Q: What does r2SCAN give for cubic CaKF3 (No. 221)?
A: The average volume of potassium atoms by Bader partitioning is 21.8 Å^3, the average volume of calcium atoms by Bader partitioning is 11.1 Å^3 and the average volume of fluorine atoms by Bader partitioning is 17.8 Å^3.

Task: estimate the r2SCAN result for trigonal Al2Ni3Mn (No. 164).
Answer: modulus of the aluminum nuclear quadrupole coupling e²Qq/h 1.42 MHz and maximum aluminum nuclear quadrupole resonance (NQR) frequency 0.427 MHz

Q: What does r2SCAN+rVV10 give for triclinic C38H32O4Si4 (No. 2)?
A: The minimum hydrogen–carbon bond distance d_min is 1.08 Å, the C–C nearest-neighbor distance is 1.39 Å and the minimum silicon–oxygen bond distance d_min is 1.63 Å.

Task: estimate the r2SCAN+U result for orthorhombic VSrO3 (No. 63).
Answer: E_form -2.88 eV/atom

Task: estimate the r2SCAN result for tetragonal In8ZnMg2 (No. 123).
Answer: elastic stiffness constant C11 60.3 GPa, elastic stiffness constant C12 36.4 GPa, elastic stiffness constant C13 38.1 GPa, elastic stiffness constant C33 59.9 GPa, elastic stiffness constant C44 3.5 GPa and elastic stiffness constant C66 12.0 GPa

Q: What does r2SCAN give for monoclinic Ga3V7 (No. 12)?
A: The resistivity × MFP, worst axis is 66.4 ×10⁻¹⁶ Ω m².

Task: estimate the r2SCAN result for tetragonal MoTi2Ge2 (No. 127).
Answer: average volume of titanium atoms by Bader partitioning 10.5 Å^3, average volume of molybdenum atoms by Bader partitioning 19.5 Å^3 and average volume of germanium atoms by Bader partitioning 18.7 Å^3

Q: What does r2SCAN give for Pt3TeO8 (P63mc)?
A: The bulk modulus B is 53.9 GPa.

Q: What does r2SCAN give for tetragonal Pd4Mg3Si (No. 139)?
A: The bare Drude plasma energy is 6.61 eV, the lowest principal unscreened plasma frequency is 6.51 eV, the lowest plasmon energy is 15.75 eV, the plasmonic quality factor −ε_1/ε_2 at 633 nm is 1.4, the solar absorptance of an opaque sample is 29 % and the fraction of daylight transmitted by a 10-nm-thick film is 54 %.

Task: estimate the r2SCAN result for tetragonal Pd9Fe2Mn (No. 123) (remark: metallic, and in good metals electrons carry most of the heat).
Answer: Pugh's ductility index (B/G) 2.60, longitudinal sound velocity 5.03 km s⁻¹, speed of sound (transverse waves) 2.54 km s⁻¹, average elastic wave velocity v_m 2.84 km s⁻¹, Debye temperature (Θ_D) 347 K and minimum lattice thermal conductivity κ_min 0.94 W/(m K)

Task: estimate the r2SCAN result for Ba3Au2Al7 (R-3m).
Answer: CIELAB lightness L* 81, a* 1, CIE b* 1 and chroma C* 1

Q: What does r2SCAN give for SrZn2Al5 (Immm)?
A: The average volume of strontium atoms by Bader partitioning is 19.2 Å^3, the average volume of zinc atoms by Bader partitioning is 24.4 Å^3 and the average volume of aluminum atoms by Bader partitioning is 16.9 Å^3.

Q: What does r2SCAN give for rhombohedral Sc3PdO6 (No. 148)?
A: The ab-plane effective electron mass is 11 m_e and the c-axis electron effective mass is 15 m_e.

Q: What does r2SCAN+rVV10 give for orthorhombic ZrInCuTe2Se (No. 63)?
A: The calculated band gap is 0.00 eV.

Q: What does r2SCAN+rVV10 give for orthorhombic NiNbRb2S4 (No. 70)?
A: The V_zz(Rb) is 2.02 ×10²¹ V/m², the rubidium electric field gradient (EFG) asymmetry parameter is 0.81, the modulus of the rubidium nuclear quadrupole coupling e²Qq/h is 6.51 MHz, the maximum rubidium nuclear quadrupole resonance (NQR) frequency is 3.59 MHz, the V_zz(Ni) is -18.2 ×10²¹ V/m² and the nickel electric field gradient (EFG) asymmetry parameter is 0.22.

Q: What does r2SCAN give for HfZrRh2 (Cmcm)?
A: The E_form is -0.93 eV/atom.

Q: What does r2SCAN give for tetragonal NbTa7 (No. 139)?
A: The average volume of tantalum atoms by Bader partitioning is 18.2 Å^3 and the average volume of niobium atoms by Bader partitioning is 16.9 Å^3.

Task: estimate the r2SCAN+U result for MgMnInO4 (P4122).
Answer: 2p-projected electron count per O site in the occupied bands 5.1 and mean energy of the filled oxygen 2p states measured from the valence band edge -3.51 eV

Q: What does r2SCAN+rVV10 give for NaCl-type SnSb?
A: The average volume of tin atoms by Bader partitioning is 25.5 Å^3 and the average volume of antimony atoms by Bader partitioning is 31.4 Å^3.

Q: What does r2SCAN+rVV10 give for orthorhombic ScTeBr (No. 59)?
A: The mean energy of the filled bromine 4p states measured from the valence band edge is -3.67 eV.

Q: What does r2SCAN give for Pd3Te4 (C2/m)?
A: The N(E_F) is 0.44 per eV per atom.

Q: What does r2SCAN+rVV10 give for tetragonal GaInHgTe4 (No. 82)?
A: The elastic stiffness constant C11 is 46.4 GPa, the elastic stiffness constant C12 is 25.2 GPa, the elastic stiffness constant C13 is 24.5 GPa, the elastic stiffness constant C33 is 44.8 GPa, the elastic stiffness constant C44 is 23.2 GPa and the elastic stiffness constant C66 is 25.9 GPa.

Q: What does r2SCAN give for rhombohedral Mg3As2 (No. 167)?
A: The E_form is -0.72 eV/atom.
As measured, Mg3As2 (phase not stated) has a formation enthalpy of -440 kJ/mol (298 K, Knudsen effusion mass spectrometry).

Q: What does r2SCAN give for monoclinic Sc4YLa3O12 (No. 6)?
A: The elastic stiffness constant C11 is 293 GPa, the elastic stiffness constant C12 is 115 GPa, the elastic stiffness constant C13 is 125 GPa, the elastic stiffness constant C22 is 261 GPa, the elastic stiffness constant C23 is 110 GPa and the elastic stiffness constant C33 is 277 GPa.

Q: What does r2SCAN+rVV10 give for triclinic C14H14N2O3 (No. 2)?
A: The calculated smallest direct band-gap energy E_g,dir is 2.44 eV.

Q: What does r2SCAN give for La2FeCuC (P4/mmm)?
A: The N(E_F) is 0.58 per eV per atom.

Q: What does r2SCAN+U give for orthorhombic CrInNa2F8 (No. 65)?
A: The total magnetic moment per atom is 0.25 μB/atom.

Task: estimate the r2SCAN result for Cu2SO4 (C2/c).
Answer: minimum sulfur–oxygen bond distance d_min 1.49 Å and minimum copper–oxygen bond distance d_min 1.91 Å

Task: estimate the r2SCAN+rVV10 shifted to the HSE06 gap result for orthorhombic Cs8P2S (No. 71).
Answer: refractive index n_a at 589 nm 2.75, index of refraction along b at a wavelength of 589 nm 2.56 and refractive index at 589 nm for light polarized along c 3.82

Q: What does r2SCAN+rVV10 give for trigonal RhNaRb2Cl6 (No. 164)?
A: The m* of holes parallel to the (001) plane is 4.9 m_e and the hole mass parallel to the c-axis is 7.0 m_e.

Q: What does r2SCAN give for monoclinic Au4Ca2Ba3 (No. 12)?
A: The bare Drude plasma energy is 2.31 eV, the lowest principal unscreened plasma frequency is 2.03 eV, the lowest plasmon energy is 2.77 eV, the above-plasmon transparency window width is 0.00 eV, the plasmonic quality factor −ε_1/ε_2 at 633 nm is 1.1 and the solar absorptance of an opaque sample is 40 %.

Q: What does r2SCAN give for hexagonal PdYAs (No. 189)?
A: The mean energy of the filled arsenic 4p states measured from the Fermi level is -3.77 eV.